Calculated properties

At the PBEsol, on the structure from r2SCAN level, Tl₂BiInS₄ [#166] shows an ε∞ (PBEsol) of 12.68. According to PBEsol, on the structure from r2SCAN, YWMoO₆ [#149] has an ε∞ (PBEsol) of 11.18.